DFT results

r2SCAN meta-GGA run on Zr3NbSi4C8 (space group Pm) finished: length of lattice vector a = 5.671 Å, unit-cell edge length b = 3.247 Å, lattice parameter c = 11.01 Å
r2SCAN meta-GGA run on In4N2PAs (space group R3m) finished: length of lattice vector a = 3.862 Å, lattice parameter c = 38.76 Å
r2SCAN meta-GGA run on Sc3Ir3Ge2Si (space group P31m), Pt substituting for Ir, 1 in 9 finished: length of lattice vector a = 6.632 Å, lattice parameter c = 3.812 Å, average distance from the dopant site to its 12 nearest neighbors = 2.838 Å, lattice volume change on a per-atom basis = 0.433 %
HSE06 hybrid DFT run on Ba2ZnSi2O7 (space group C2/c) finished: length of lattice vector a = 8.451 Å, unit-cell edge length b = 10.75 Å, lattice parameter c = 8.465 Å, angle between the a and c axes of the conventional cell = 110.9 degrees